Calculations on Li3Nb2VCo3Al3 (Imm2, no. 44) with revPBE0 yield a transverse speed of sound in a polycrystal of 4.166 km/s and an elastic Debye temperature of 592.6 K. Calculations on Be2Si2Bi3Sb (C2) with PET-OMAD-S (machine-learned potential) yield a transverse speed of sound in a polycrystal of 2.101 km/s and an elastic Debye temperature of 234.6 K. Calculations on ordered InP0.5Sb0.5 (C2/m, no. 12) with DFT (LDA) yield a transverse speed of sound in a polycrystal of 1.941 km/s and an elastic Debye temperature of 226.8 K. With PET-OMat-S (machine-learned potential), we obtain for the hafnium titanium gallium antimonide HfTiGa2Sb2 (Imma, no. 74) a transverse speed of sound in a polycrystal of 2.072 km/s and an elastic Debye temperature of 251.6 K. Calculations on CoAlCu (I4mm) with DFT-r2SCAN yield a transverse speed of sound in a polycrystal of 3.482 km/s and an elastic Debye temperature of 511.3 K. Calculations on Na5LiTePo2 (Imm2, no. 44) with DFT-PBEsol yield a transverse speed of sound in a polycrystal of 1.602 km/s and an elastic Debye temperature of 167.7 K. With vdW-DF2, we obtain for KRbGa2F6 (P1) a transverse speed of sound in a polycrystal of 1.776 km/s and an elastic Debye temperature of 220.9 K. Calculations on Rb3Sc2AlSb3H3 (R3) with PET-OMat-S (machine-learned potential) yield a transverse speed of sound in a polycrystal of 1.467 km/s and an elastic Debye temperature of 156.6 K. Calculations on B5N4P (I-4) with DFT-PBEsol yield a transverse speed of sound in a polycrystal of 9.295 km/s and an elastic Debye temperature of 1593 K. With DFT-PBEsol, we obtain for Ta2Nb2Co4SiGe3 (I-42m) a transverse speed of sound in a polycrystal of 3.394 km/s and an elastic Debye temperature of 457.6 K. With DFT-PBEsol, we obtain for CrB-type CaSi (Cmcm) a transverse speed of sound in a polycrystal of 4.087 km/s and an elastic Debye temperature of 472.3 K. With MACE-MPA-0 (machine-learned potential), we obtain for ordered Sn0.8Ge0.1Si0.1 (I-4, no. 82) a transverse speed of sound in a polycrystal of 1.561 km/s and an elastic Debye temperature of 163.8 K. With DFT-HSE06, we obtain for intermetallic Rh2CoAl3 (P4/mmm, no. 123) a transverse speed of sound in a polycrystal of 3.850 km/s and an elastic Debye temperature of 544.6 K. Calculations on W2CuRuIr2Rh2 (C222, no. 21) with MACE-MPA-0 (machine-learned potential) yield a transverse speed of sound in a polycrystal of 3.124 km/s and an elastic Debye temperature of 426.6 K. With DFT-PBEsol, we obtain for RbCdYBr5Cl (P1, no. 1) a transverse speed of sound in a polycrystal of 1.131 km/s and an elastic Debye temperature of 114.2 K. With SevenNet-l3i5 (machine-learned potential), we obtain for Ca4AsPF2 (Pmm2) a transverse speed of sound in a polycrystal of 3.170 km/s and an elastic Debye temperature of 371.4 K. Calculations on Cd2SnSiAs4 (I-4, no. 82) with SOGGA yield a transverse speed of sound in a polycrystal of 2.228 km/s and an elastic Debye temperature of 252.0 K. With DFT-HSE06, we obtain for the magnesium cadmium zinc sulfide Mg2Cd2ZnS5 (Cm, no. 8) a transverse speed of sound in a polycrystal of 2.478 km/s and an elastic Debye temperature of 290.6 K. Calculations on CsRbPb2STe2 (Cm) with MACE-MPA-0 (machine-learned potential) (remark: doubtful: it relaxed to a cell whose proportions differ from the given one's by over 8%) yield a transverse speed of sound in a polycrystal of 0.945 km/s and an elastic Debye temperature of 88.78 K. With DFT-PBEsol, we obtain for intermetallic MnPt8 (I4/mmm, no. 139) a transverse speed of sound in a polycrystal of 2.073 km/s and an elastic Debye temperature of 282.9 K. With DFT-PBEsol, we obtain for the beryllium mercury sulfide BeHgS2 (Cm, no. 8) a transverse speed of sound in a polycrystal of 2.326 km/s and an elastic Debye temperature of 290.9 K. Calculations on Ta3Mn3Ir3Al2Tl (Imm2, no. 44) with SevenNet-0 (machine-learned potential) yield a transverse speed of sound in a polycrystal of 1.566 km/s and an elastic Debye temperature of 213.0 K. Calculations on ordered In0.5Al0.5N (Pmm2, no. 25) with DFT-PBEsol yield a transverse speed of sound in a polycrystal of 3.729 km/s and an elastic Debye temperature of 530.5 K. With DFT-PBEsol, we obtain for MgCdSeS (P1, no. 1) a transverse speed of sound in a polycrystal of 1.924 km/s and an elastic Debye temperature of 222.0 K.